Computed values

crystal	symmetry	method	remark	result
Au2AgIn	#187	DFT (r2SCAN)	-	density of states N(E) averaged over approximately E_F ± 0.2 eV 0.272 states/eV per atom; average v_F 10.88 10⁵ m/s
WReO6	#65	revTPSS	-	density of states N(E) averaged over approximately E_F ± 0.4 eV 0.211 states/eV per atom
zinc blende hafnium carbide	#216	DFT (LDA)	doubtful: it includes the strain energy of another functional's geometry	energy per atom referenced to the P63mc structure 101.5 meV atom⁻¹
RbYAg8	#12	PET-OMAD-S (machine-learned potential)	-	atomic volume 22 Å3/atom